An In atom (bonded to 6 O; 3.70 Å from the defect) at an O vacancy holding two H (charge 0; as two H on metals; the missing O was bonded to 2 In and 2 Zn; nearest metals Zn at 2.0 Å, In at 2.1 Å, Zn at 2.5 Å, In at 2.7 Å and In at 3.4 Å) in a-InZnO (In:Zn = 1:1) was studied in DFT-r2SCAN (remark: not checked against measurements; a learned potential made the glass; the structure isn't a minimum in HSE06; with the core hole its sign may differ), where its In 1s binding energy shift in the initial-state approximation, relative to the In mean in the pristine film equals -0.15 eV and its initial-state In 1s core-level binding energy shift relative to the same atom in the defect-free structure equals -0.03 eV.
A Si atom (in H6NSi2; bonded to 3 H and N; one of 2 alike) of the adsorbed product of the step SiH3(NSi2H6) → SiH3* + NSi2H6* on bare, unpassivated (100) TiN (at a coverage of 0.86/nm²) was studied in PBEsol ΔSCF on r2SCAN+rVV10 geometries (remark: not checked against measurements; the program warned about the relaxation's electronic state; the product may have lower forms), where its ΔBE(Si 2p3/2) vs. Si bonded to 3 H and N in SiH₃(NSi₂H₆)(g) (adsorbate-free surface work function added) equals -2.68 eV.
A Zn atom (bonded to 5 O; 2.01 Å from the defect) at an O vacancy (charge +2; the missing O was bonded to 2 In, 1 Ga and 1 Zn; nearest metals In at 2.0 Å, Zn at 2.0 Å, In at 2.4 Å, Ga at 2.6 Å and Ga at 3.6 Å) in amorphous In-Ga-Zn oxide (In:Ga:Zn = 2:3:1) was studied in DFT-r2SCAN (remark: such values missed their lab check; a learned potential made the glass), where its C_Q(⁶⁷Zn) equals -16.6 MHz and its EFG asymmetry parameter η equals 0.72.
Within DFT-r2SCAN, F on O's site next to Ti on Mg's site in MgO in Fm-3m (in its lowest form at each charge) (remark: the pair may not be bound; the supercell may bias an open shell's anisotropy; not checked against measurements) is found to have a (dE_f/dε_∥)_min over orientations, (001) biaxial strain, tension positive, q = +2, EF = E_VBM of -110 meV/%, a maximum dE_f/dε over defect orientations for biaxial tensile strain in the (001) plane, q = +2, EF at the VBM of -78 meV/%, a strain derivative of the defect formation energy for uniaxial stress along [110] (tensile strain positive), charge state +2, EF at the VBM, minimum over defect orientations of -52 meV/% and a maximum strain derivative of the defect formation energy over orientations, uniaxial tension along [110], charge state +2, Fermi level at the VBM of -37 meV/%.
Within PBEsol on HSE06 geometries, Ca on Ga's site next to Fe on Ga's site in wurtzite GaN in P63mc (charge -1, spin 5/2, about Cs symmetry, nucleus: Ga with 4 N at 1.94 to 1.96 Å, 3.19 Å from the atom with the most spin, mean of 2 alike) is found to have a ⁶⁹Ga nuclear quadrupole coupling eQV_zz/h of -2.57 MHz and a local spin population from Voronoi analysis of 0.014 electrons.
Ga on As's site next to O on As's site in zinc-blende GaAs in F-43m (charge +1) was studied in DFT-r2SCAN (remark: the ground state's spin is unsure), where its Bader atomic charge at a single Ga site (distance to defect centre: 3.5 Å) equals 0.45 e, its Bader atomic charge at a single Ga site (distance to defect centre: 3.6 Å) equals 0.64 e, its Bader atomic charge at a single Ga site (distance to defect centre: 3.8 Å) equals 0.92 e, its Bader atomic charge at a single As site (distance to defect centre: 4.2 Å) equals -0.67 e, its Bader atomic charge at a single Ga site (distance to defect centre: 4.3 Å) equals 0.50 e and its Bader atomic charge at a single As site (distance to defect centre: 4.6 Å) equals -0.66 e.
Within PBE0-D3(BJ)/SMD//B3LYP-D4, the aqueous cleavage of the Al-As bond of AlCl2(H2O)-AsH2 (a cluster model of AlAs) by OH⁻ (3 further explicit waters, etchant at 1 mol/L, hydrolysis) (remark: this method missed its lab check; the metal has fewer neighbors than in many solids, so may react far more easily than its film; the metal may hold too few waters; ωB97M-V's barriers on metals are below measured ones) is found to have an overall free-energy barrier ΔG‡ (25 °C, largest climb from the reactants or any earlier minimum) of 43.1 kJ mol⁻¹ and a log10 of the pseudo-first-order Eyring rate constant per bond in s⁻¹ at 25 °C and 1 mol/L etchant of 5.2.
the reaction SiH4* + Br* → SiH3* + HBr* on Sc/Si-terminated ScSi(010) (axes c < a < b) was studied in harmonic transition-state theory on r2SCAN+rVV10//rev-vdW-DF2 (remark: the same calculation in rev-vdW-DF2 missed its lab check on barriers), where its log10(kf/s⁻¹) at 200 °C, per site at unit coverages equals -13.8, its log10(kf/s⁻¹) at 300 °C, per site at unit coverages equals -9.1, its log10(kf/s⁻¹) at 400 °C, per site at unit coverages equals -5.8 and its log₁₀(k_−1/s⁻¹), reverse step, per site with θ = 1 for each reacting adsorbate, T = 300 °C equals 12.2.
A Si dangling bond (backed by two Si and one Ge, a model of the Pb1 centre) with added S near the interface of SiO₂ on Si₀.₇₅Ge₀.₂₅(001) pseudomorphic to Si (1.0 Å from interface 1 on the Si₀.₇₅Ge₀.₂₅ side) was studied in DFT-r2SCAN (remark: one site in one model; the site was built around H, so may be tight; a lower structure may be missing; the passivant also bonds to other atoms; its depth differs with its charge; not checked against measurements), where its binding energy Eb referenced to an isolated S atom, positive for a bound state, with the defect charge unchanged at -1 equals 4.27 eV and its energy cost of removing the bound S as a free atom with EF at the conduction band edge of Si₀.₇₅Ge₀.₂₅ equals 4.27 eV.
N_i near the SiO₂/Si₃N₄ interface (5.9 Å from interface 1 in a-Si₃N₄, bonded to 3 Si for q = +1 and to 3 Si for q = -1) was studied in TASK (remark: one site in one model; the same calculation in HSE06 missed its lab check), where its E(0/-1) − EV, with EV of amorphous Si₃N₄ equals 1.03 eV.
An O atom (bonded to 3 In at 2.07 to 2.12 Å) (the lower in coupling of 2 such) in amorphous indium gallium zinc oxide with an atomic ratio of In:Ga:Zn = 10:1:1 (defect-free, melt-quenched sample 6) was studied in DFT-r2SCAN (remark: such values missed their lab check; a learned potential made the glass; the sign means little, as η is near 1), where its ¹⁷O QCC (C_Q) equals -4.93 MHz and its EFG asymmetry parameter η equals 0.93.
Within RPBE//rev-vdW-DF2, the reaction Ti(CH3)2Cp2* → Ti(CH3)2(Cp)* + (Cp)* on Si-terminated C54-TiSi2(111) precovered with 13.2 H per nm² (simulation cell of 1.82 nm² in the surface plane) (remark: the surface itself rearranges; the layer rearranges into a lower form than its reference; the layer has a lower arrangement that the search missed; counts from the reactant's rearranged layer; the top may be too high, as its layer is in a higher form than the reactant's; the search may have missed a lower arrangement of the layer; may include a further rebuilding of the surface; a lower path may have been missed; the reactant is unbound in this method, so this means little) is found to have an Ea from the adsorbed reactant of 2.22 eV.
Reacted AlMe3 (split into C2H6Al (on Si) and CH3 (on Si)) on bare Si(111), with adatoms and rest atoms (2×2) (coverage 0.65 per nm²) was studied in r2SCAN on r2SCAN+rVV10 geometries (remark: the real surface's full reconstruction is left out; other products may be lower), where its adsorbate-induced vacuum level shift relative to the adsorbate-free surface equals -0.03 eV.
Within HSE06 on r2SCAN+rVV10 geometries, WS₂ in P6₃/mmc (2H structure, tensile strain applied along [21̄1̄0], other strain components free to relax) (remark: the same calculation in r2SCAN+rVV10 missed its lab check; the structure may change to another form before the highest stress) is found to have an ideal tensile strength, estimated at r2SCAN+rVV10's peak strain of 22.4 GPa.
The reaction Ta-O + HCl → Ta-Cl + H-O of one molecule with one Ta-O bond in Ta₂O₅ glass (post-reaction structure for a 1.87 Å scissile bond chosen as representative, where the attacked tantalum had 6 O ligands and the leaving oxygen bound 2 Ta at 135° to the bond) was studied in r2SCAN+rVV10 (remark: a learned potential made the glass; other bonds change too; the molecule splits at another bond first; the attacked bond doesn't fully break), where its distance between the attacked Ta and the leaving O equals 2.04 angstrom, its d(Ta–Cl) between the attacked atom and the Cl from the molecule equals 2.63 angstrom, its distance between the attacking molecule's chlorine and the transferring hydrogen equals 2.41 angstrom and its distance between the leaving O and the transferred H equals 1.00 angstrom.
Within LAK ΔSCF on r2SCAN geometries, a Ga atom (with a share of the trapped electrons; neighbours O at 1.90, 1.94 and 1.96 Å; nearest metal Ga at 2.45 Å; 2.54 Å from the defect) at interstitial H (charge -1; as a hydroxyl; nearest metals Ga at 2.4 Å, Ga at 2.5 Å, Ga at 2.7 Å, Ga at 2.9 Å and Ga at 3.2 Å) in Ga₂O₃ in the amorphous phase (remark: not checked against measurements; a learned potential made the glass; metals trap two of the electrons; includes a lasting rearrangement of the glass; without the cell's charged background, about 0.2 eV higher per unit of positive charge) is found to have a Ga 2p XPS binding energy shift vs. the mean over Ga atoms in the defect-free film of -0.45 eV.
Within DD-r2SCAN + one-dimensional multiphonon theory with HSE06 coupling, a pair made of carbon on the silicon site and a vacancy on the nitrogen sublattice (C_{Si}–V_{N}) in β-Si₃N₄ in P6₃/m (N site surrounded by 3 Si atoms averaging 1.74 Å away, m_tot(q = -1) = 0 μB, m_tot(q = -2) = 1 μB, q = -2 not in its ground-state configuration) (remark: such values missed their lab check badly, and real capture can be far faster) is found to have an electron capture cross-section σn at 300 K via direct multiphonon emission, defect charge q = -1 before capture of 6.2e-18 cm².
the reaction Ru(CH2CHCHCH2)(PhEt)(g) → Ru(s) + cyclo[C(CHCH2)CHCHCHCHCH](g) + 2 C2H4(g) (PhEt: ethylbenzene) was studied in CCSD(T) with measured sublimation enthalpies, where its ΔHr at 298 K equals 0.62 eV.
Within ωB97M-V//ωB97X-D3(BJ), an intermediate of the gas-phase ligand exchange Ni(Me-amd)2 + BH3 → NiH(Me-amd) + BH2N(C(CH3)(NCH3))(CH3) (singlet, with both the old and the new bonds; Me-amd: N,N'-dimethylacetamidinate) (remark: not checked against measurements; spin-contaminated) is found to have a H − H(separated reactants) at 298 K of -218.5 kJ mol⁻¹.
A Ga atom (bonded to 4 O; 2.78 Å from the defect) at interstitial H (charge +1; as a hydroxyl; nearest metals In at 2.4 Å, In at 2.6 Å, Ga at 2.8 Å, In at 2.8 Å and In at 3.0 Å) in a-InGaO (In:Ga = 3:1) was studied in LAK on r2SCAN geometries (remark: such values missed their lab check; a learned potential made the glass; includes a lasting rearrangement of the glass), where its ⁷¹Ga C_Q equals 26.3 MHz.
An N atom (in H3N2; bonded to H and N, and to Zn of the surface) of the adsorbed product of the step N2H4 → NHNH2* + H* (N2H4 dissociates at a bond to H) on bare wurtzite ZnO(10-10) (coverage 0.75 per nm²) was studied in HSE06 ΔSCF on r2SCAN+rVV10 geometries (remark: not checked against measurements; the product may have lower forms), where its N 1s binding energy shift relative to N bonded to 2 H and N in gas-phase N₂H₄ equals -2.60 eV.
The reaction S-H* + Si2Cl6 → S-Si(SiCl3)Cl2* + HCl (first ligand exchange; SiCl3 = trichlorosilyl) on mixed SH- and H-terminated Ge(100)-(2×1), one of each on every dimer, SH all on one side of the dimer row (1.28 nm² slab cell) was studied in r2SCAN+rVV10, where its length of the newly formed Si-S bond in the product equals 2.10 angstrom.
wz-GaN:Sr,Ge with 8.33% Sr and 8.33% Ge as percentages of all cation sites (zero pressure, single Ga₄₀Sr₄Ge₄N₄₈ SQS realization, lowest switching path found with all atoms free to move independently, 48 f.u.) was studied in r2SCAN+rVV10 (remark: not checked against measurements), where its ΔEsw (switching barrier) equals 89.2 meV per formula unit.
Within rev-vdW-DF2, SiH₃CH₃* → SiH₂CH₃* + H* on the Si-terminated tetragonal MoSi₂(112) surface with 1.8 C₆H₆/nm² preadsorbed (simulation cell of 1.65 nm² in the surface plane) (remark: this method missed its lab check on clean surfaces' barriers) is found to have an Ea from the adsorbed reactant of 0.57 eV.
A pair made of an interstitial oxygen atom and a vacancy on the aluminum sublattice (Oᵢ–V_{Al}) in PdAl in P2₁3 was studied in DFT-r2SCAN (remark: only metastable, as the same atoms are lower as a pair), where its defect relaxation volume (216-site supercell) equals 1.9 Å³, its nearest defect atom–Al distance equals 1.82 angstrom, its O–vacancy-centre distance equals 1.52 angstrom and its Bader charge of the O defect atom equals -1.48 e.
Within DFT-r2SCAN, an O atom (bonded to 4 In; 3.66 Å from the defect) at an O vacancy holding one H (charge -1; as H on metal; the missing O was bonded to 4 In; nearest metals In at 1.9 Å, In at 1.9 Å, In at 2.2 Å, In at 2.7 Å and In at 3.9 Å) in amorphous In-Ga-Zn oxide (In:Ga:Zn = 4:1:1) (remark: not checked against measurements; a learned potential made the glass; it may ionize in a larger cell; metals trap two of the electrons, and in HSE06 such forms are almost never as stable as charge +1; without the cell's charged background, about 0.2 eV higher per unit of positive charge; with the core hole its sign may differ) is found to have an O 1s binding energy shift in the initial-state approximation, relative to the O mean in the pristine film of -0.06 eV and an initial-state O 1s core-level binding energy shift relative to the same atom in the defect-free structure of -0.21 eV.
Within PBEsol ΔSCF on r2SCAN+rVV10 geometries, a Cl atom (bonded to P, and to Ni of the surface; one of 2 alike) of intact adsorbed PCl3 on clean NiSi(010) slab (Miller indices referred to the Pnma cell with b shortest) (at a coverage of 0.89/nm²) (remark: not checked against measurements; the thin slab distorts; the surface is metastable, as it has a lower form; at best metastable, as a reacted form is lower) is found to have a BE(Cl 2p3/2) + Φ(adsorbate-free surface) − BE(Cl 2p3/2, Cl bonded to P in PCl₃ gas) of -3.22 eV.
Within r2SCAN-D4//ωB97X-D3(BJ), the gas-phase dissociative electron attachment e⁻ + TeCl(NHtBu) → TeCl + NHtBu⁻ (remark: not checked against measurements) is found to have a minimum energy thermochemically required for the reaction at 0 K of 1.47 eV.
Within rev-vdW-DF2, solid Fe(C14H14O2) (C14H14O2 has SMILES c1cc2[c-](c1)COCc1ccc[c-]1COC2) (8 formula units per primitive cell of the P21/c molecular crystal) is found to have a calculated density of 1.706 g/cc and a unique-axis lattice constant of 11.841 angstrom.
Iridium on the aluminum site (Ir_{Al}) in wurtzite AlN in P6₃mc (spin state with total moment 1 μB for defect charge +1 and 2 μB for defect charge 0) was studied in DD-r2SCAN (remark: such values missed their lab check), where its vertical emission energy for radiative electron capture at charge state +1 equals 3.19 eV, its vertical excitation energy from the defect level to the CBM, initial charge state 0 equals 4.68 eV, its vertical luminescence energy for valence-band hole capture, initial defect charge 0 equals 1.97 eV and its vertical optical ionization energy, hole to the valence band, initial charge state +1 equals 3.46 eV.
Within DFT-r2SCAN, O trapped at a vacancy of C in W2C in P-31m (the lowest of the inequivalent C sites) (remark: not checked against measurements; includes the vacancy's move to another kind of site) is found to have a common logarithm of the vacancy content per matrix atom that puts half of the O in O–vacancy complexes at 100 °C of -9.9, a common logarithm of the vacancy content per matrix atom that puts half of the O in O–vacancy complexes at 400 °C of -5.7 and a common logarithm of the vacancy content per matrix atom that puts half of the O in O–vacancy complexes at 800 °C of -3.7.
Within DFT-HSE06, a pair made of fluorine on the oxygen site and yttrium on the zirconium site (F_{O}–Y_{Zr}) in HfZrO₄ in Pc (polar orthorhombic phase, Hf and Zr in alternate (001) planes, charge +1, spin 1/2, on the O site with 1 Hf and 2 Zr at a mean 2.11 Å, about C1 symmetry, nucleus: Hf with 7 O at 2.04 to 2.22 Å, 2.17 Å from the atom with the most spin) (remark: a lower, rearranged state exists) is found to have a local spin population from Voronoi analysis of -0.018 electrons, a s contribution to the site's PAW-sphere spin magnetisation of -0.001 electrons, a local p-channel spin population (PAW-sphere projection) of -0.001 electrons and a d-projected spin magnetization within the atom's PAW sphere of -0.018 electrons.